DFT results

HSE06+D3(BJ) run on interstitial H near the interface of h-BN on monolayer MoS2, 0.5 Å into the h-BN from interface 1, bonded to 1 N at charge +1, bonded to 1 S at charge -1, Fermi level at the VBM of monolayer MoS2, against H2 molecules (remark: one site in one model; includes a wider rearrangement of the stack; not converged with the cell's size; not checked against measurements) finished: defect formation energy in charge state -1 = 3.41 eV
HISS run on diamond-cubic Ge (space group Fd-3m), Fe on Ge's site, net spin 5 μB at charge -1 and 4 μB at charge -2 (remark: this method missed its lab check) finished: (2−/−) thermodynamic transition level above the valence band edge = 0.45 eV, (2−/−) thermodynamic transition level below the conduction band edge = 0.61 eV; vs lab value: Ge (Fd-3m): defect level above the valence band = 0.34 eV (for Fe, double acceptor, first ionisation level), defect level below the conduction band = 0.27 eV (for Fe, double acceptor, A2- state, resistivity)
r²SCAN+rVV10 run on β-Si3N4(0001) functionalized with NH2 at 6.0/nm² and NH at 6.0/nm², loss peak (mostly the bend of NH bonded to two Si) in the infrared difference spectrum (after less before, reacting groups only, field normal to the surface, 20 cm-1 line width) of the step N-H* + SiH3(NiPr2) → N-SiH3* + HNiPr2, 1.5 nm² cell (remark: such values missed their lab check in r2SCAN+rVV10; the product may have lower forms) finished: harmonic normal-mode frequency = 1227 cm⁻¹
ωB97X-D3(BJ) run on gaseous SiEt3Cl, name: chlorotriethylsilane finished: Hirshfeld charge of the silicon atom = 0.37 e, Hirshfeld charge per ethyl ligand = -0.07 e, Hirshfeld charge of the chlorine atom = -0.17 e